| crystal | space group | functional | density [g/cm³] | energy above competing phases [meV/atom] | cohesive energy [eV/atom] | states at Fermi level [per eV per atom] | measured |
|---|---|---|---|---|---|---|---|
| V3Ga2N | P4132 | r2SCAN+rVV10 | 7.27 | -4 | 5.01 | 0.45 | density 7.01 g/cm³ (cubic, calculated from X-ray cell) |
| MoSi2-type Zr2Pd | I4/mmm | r2SCAN+rVV10 | 8.07 | -38 | 5.96 | 0.60 | Zr2Pd (amorphous): density 7.84 g/cm³ (melt-spun metallic glass, nominal composition) |